Computed values

SevenNet-0 (machine-learned potential) predicts that Ir_Mg⁰ in trigonal Mg₃Y₃IrAgCu (P3, No. 143) (27-atom cell, μi = μi(pure element)) has a ΔEf of -0.73 eV.